Computed values

monoclinic HfO₂ (P2₁/c), defect pair of a substitutional lanthanum impurity at the hafnium site and a substitutional tantalum impurity at the hafnium site, charge 0, atom: Ta with 7 O at 1.93 to 2.24 Å, part of the defect / r²SCAN ΔSCF (remark: such values missed their lab check, which had only other elements; the frozen core may make Ta's shifts 10 to 20% too large) / Ta 4f XPS chemical shift vs. Ta on the Hf site (q = +1): -0.36 eV / initial-state Ta 4f binding-energy shift with respect to the Ta_Hf defect with charge +1: -0.37 eV / final-state component of the Ta 4f CLS (vs. Ta_Hf with q = +1): 0.01 eV
HfZrO₄ (Pc), defect pair of a substitutional tantalum impurity at the hafnium site and a missing hafnium atom, polar orthorhombic phase, Hf and Zr in alternate (001) planes, charge -1, atom: Ta with 7 O at 1.95 to 2.19 Å, part of the defect / r²SCAN ΔSCF (remark: such values missed their lab check, which had only other elements; the frozen core may make Ta's shifts 10 to 20% too large) / Ta 4f XPS chemical shift vs. Ta on the Hf site (q = +1): -0.57 eV / initial-state Ta 4f binding-energy shift with respect to the Ta_Hf defect with charge +1: -0.58 eV / final-state component of the Ta 4f CLS (vs. Ta_Hf with q = +1): 0.01 eV
monoclinic ZrO2 (P21/c), Ge on Zr's site next to Ta on Zr's site, charge +1, atom: Ta with 7 O at 1.94 to 2.28 Å, part of the defect / PBEsol ΔSCF on r²SCAN geometries (remark: such values missed their lab check, which had only other elements; the frozen core may make Ta's shifts 10 to 20% too large) / Ta 4f XPS chemical shift vs. Ta on the Zr site (q = +1): -0.21 eV